Y6AlTe2 (P-62m), (10-10) surface, 14.2 Å film; HSE06 (remark: doubtful: it includes the strain energy of another functional's geometry); surface energy 0.65 J/m2